Q: What does PBEsol, with the gap widened to HSE06's give for ordered AgGa0.5Al0.5S2 (space group I-4, no. 82)?
A: The electronic dielectric constant with a scissor shift to the HSE06 band gap is 5.5 and the static relative permittivity ε_r with the bandgap opened to match HSE06 is 8.4.

Task: estimate the PBEsol, with the gap widened to HSE06's result for AgMg2InTe4 (space group I-42m, no. 121).
Answer: electronic dielectric constant with a scissor shift to the HSE06 band gap 6.8 and static relative permittivity ε_r with the bandgap opened to match HSE06 9.2

Q: What does PBEsol, with the gap widened to HSE06's give for Rb2GeTeO6 (space group R3, no. 146)?
A: The electronic dielectric constant with a scissor shift to the HSE06 band gap is 3.0 and the static relative permittivity ε_r with the bandgap opened to match HSE06 is 8.0.

Task: estimate the PBEsol, with the gap widened to HSE06's result for ordered Mg0.25Cd0.75Se (space group I-42m, no. 121) (carriers: holes).
Answer: electronic dielectric constant with a scissor shift to the HSE06 band gap 5.7 and static relative permittivity ε_r with the bandgap opened to match HSE06 9.0

Task: estimate the PBEsol, with the gap widened to HSE06's result for Ba3Ag2S4 (space group C2/m, no. 12).
Answer: electronic dielectric constant with a scissor shift to the HSE06 band gap 5.5 and static relative permittivity ε_r with the bandgap opened to match HSE06 18.7

Q: What does PBEsol, with the gap widened to HSE06's give for ZnBeO2 (space group I-42d, no. 122)?
A: The electronic dielectric constant with a scissor shift to the HSE06 band gap is 3.4 and the static relative permittivity ε_r with the bandgap opened to match HSE06 is 8.5.

Task: estimate the PBEsol, with the gap widened to HSE06's result for BaAgSeF (space group P4/nmm, no. 129).
Answer: electronic dielectric constant with a scissor shift to the HSE06 band gap 5.0 and static relative permittivity ε_r with the bandgap opened to match HSE06 17.1

Q: What does PBEsol, with the gap widened to HSE06's give for defect chalcopyrite CdGa2S4 (space group I-4)?
A: The electronic dielectric constant with a scissor shift to the HSE06 band gap is 5.2 and the static relative permittivity ε_r with the bandgap opened to match HSE06 is 8.6.

Task: estimate the PBEsol, with the gap widened to HSE06's result for Mg2Ga2Se4S (space group P-3m1, no. 164).
Answer: electronic dielectric constant with a scissor shift to the HSE06 band gap 6.2 and static relative permittivity ε_r with the bandgap opened to match HSE06 11.9

Q: What does PBEsol, with the gap widened to HSE06's give for Cs3Au3As2 (space group R-3m, no. 166)?
A: The electronic dielectric constant with a scissor shift to the HSE06 band gap is 6.9 and the static relative permittivity ε_r with the bandgap opened to match HSE06 is 14.0.

Q: What does PBEsol, with the gap widened to HSE06's give for Al2CS (space group I-42d)?
A: The electronic dielectric constant with a scissor shift to the HSE06 band gap is 5.9 and the static relative permittivity ε_r with the bandgap opened to match HSE06 is 9.9.

Task: estimate the PBEsol, with the gap widened to HSE06's result for AgCd2InS4 (space group I-42m, no. 121).
Answer: electronic dielectric constant with a scissor shift to the HSE06 band gap 5.8 and static relative permittivity ε_r with the bandgap opened to match HSE06 9.2

Task: estimate the PBEsol, with the gap widened to HSE06's result for BaPdS2 (space group Cmcm) (carriers: electrons).
Answer: electronic dielectric constant with a scissor shift to the HSE06 band gap 6.3 and static relative permittivity ε_r with the bandgap opened to match HSE06 33.6

Task: estimate the PBEsol, with the gap widened to HSE06's result for Mg2HgTe3 (space group Cc, no. 9).
Answer: electronic dielectric constant with a scissor shift to the HSE06 band gap 6.4 and static relative permittivity ε_r with the bandgap opened to match HSE06 10.2

Task: estimate the PBEsol, with the gap widened to HSE06's result for LiErCl4 (space group P2/c, no. 13) (remark: 4f levels left out).
Answer: electronic dielectric constant with a scissor shift to the HSE06 band gap 2.9 and static relative permittivity ε_r with the bandgap opened to match HSE06 9.2

Q: What does PBEsol, with the gap widened to HSE06's give for aluminium monotelluride (space group P6_3/mmc, no. 194)?
A: The electronic dielectric constant with a scissor shift to the HSE06 band gap is 7.3 and the static relative permittivity ε_r with the bandgap opened to match HSE06 is 8.8.